[rev-vdW-DF2] reaction CNH* → NH* + C* on Al-terminated D023-ZrAl3(110) (remark: this method missed its lab check): forward activation barrier from the adsorbed reactant = 0.54 eV
[rev-vdW-DF2] decomposition of CH3CHCH* into CH3CCH* and H* over Ni/Si-terminated NiSi(010) (lattice constants ordered b < a < c) (remark: this method missed its lab check): forward activation barrier from the adsorbed reactant = 0.68 eV
[RPBE//rev-vdW-DF2] Mo(N(CH3)2)4* ⟶ Mo(N(CH3)2)3* + N(CH3)2* over Mo(321) with preadsorbed Si at 5.4 atoms nm⁻², 1.67 nm² cell (remark: the barrier may be too high, as the path starts above the reactants' lowest state; only an estimate, as no saddle converged; the reactant is unbound in this method, so this means little): forward activation barrier from the adsorbed reactant = 0.93 eV
[r2SCAN+rVV10//rev-vdW-DF2] surface reaction cyclo[CCHCHCHCH](a) → CHCHCHCHC(a) on the Pt(111) facet (remark: the same calculation in rev-vdW-DF2 missed its lab check): forward activation barrier from the adsorbed reactant = 1.33 eV
[r2SCAN+rVV10//rev-vdW-DF2] reaction W((CH3)3CN)2(N(CH3)2)2* → W((CH3)3CN)2(N(CH3)2)* + N(CH3)2* on Si-terminated tetragonal WSi2(112) (remark: the same calculation in rev-vdW-DF2 missed its lab check; the saddle has no imaginary mode on a rigid slab; the surface itself rearranges; the barrier may be too low, as DFT didn't follow the whole path): forward activation barrier from the adsorbed reactant = 0.41 eV, ETS relative to the gas-phase reactant = -3.20 eV
[r2SCAN+rVV10//rev-vdW-DF2] dissociation of adsorbed Al(CH3)Cl2 into adsorbed Al(CH3)Cl and Cl on Co(0001) (remark: the same calculation in rev-vdW-DF2 missed its lab check; a bond is so stretched that an adsorbate may be little more than its pieces; further bonds break past the saddle; the top lies below the separated reactants or products): forward activation barrier from the adsorbed reactant = -0.02 eV
[rev-vdW-DF2] the reaction CH4* → CH3* + H* on Co/Si-terminated CoSi(100) precovered with 6.8 CH3 per nm², 1.17 nm² cell (remark: this method missed its lab check on clean surfaces' barriers): forward activation barrier from the adsorbed reactant = 1.05 eV, ETS relative to the gas-phase reactant = 0.87 eV, transition-state energy relative to that on the clean surface, both referenced to the gas phase = 0.41 eV
[r2SCAN+rVV10//rev-vdW-DF2] reaction Cu(CH3N(CH3)CH2C(CH3)O)(dmap)* → Cu(dmap)* + CH3N(CH3)CH2C(CH3)O* on Al/Cu-terminated η2-CuAl(001) (axes b < c < a), dmap: 1-dimethylamino-2-propoxide (remark: the same calculation in rev-vdW-DF2 missed its lab check; the saddle has no imaginary mode on a rigid slab): forward activation barrier from the adsorbed reactant = 0.88 eV
[RPBE//rev-vdW-DF2] reaction Ir(MeCp)(cod)* → Ir(MeCp)* + cod* on Ir(211) precovered with 1.1 (MeCp) per nm², 1.82 nm² cell, cod: 1,5-cyclooctadiene (remark: an adsorbate's ring lies on the surface, and has nearly left its metal; DFT didn't follow the whole path): forward activation barrier from the adsorbed reactant = 1.24 eV
[rev-vdW-DF2] SiH3N(CH3)2* dissociation to SiH2N(CH3)2* + H* on the Ru/Si termination of CsCl-type RuSi(110), Cl-precovered at 7.2 nm⁻², 0.97 nm² cell (remark: this method missed its lab check on clean surfaces' barriers; the surface itself rearranges; the layer rearranges into a higher form than its reference, and a lower one may exist; the barrier may be too high, as the path starts above the reactants' lowest state): forward activation barrier from the adsorbed reactant = 0.55 eV
[optB88-vdW//rev-vdW-DF2] reaction CH3C(CH2)CH2* → tmm* + H* on Al-terminated Ni2Al3(10-11), tmm: trimethylenemethane (remark: the same calculation in rev-vdW-DF2 missed its lab check): forward activation barrier from the adsorbed reactant = 0.91 eV
[r2SCAN+rVV10//rev-vdW-DF2] reaction Rh(CH2CHCH2)(CO)2* → Rh(CH2CHCH2)(CO)* + CO* on Al/Rh-terminated RhAl(110) precovered with 4.0 C2H5 per nm², 1.01 nm² cell (remark: the same calculation in rev-vdW-DF2 missed its lab check on clean surfaces' barriers; the layer rearranges into a higher form than its reference, and a lower one may exist): forward activation barrier from the adsorbed reactant = 0.22 eV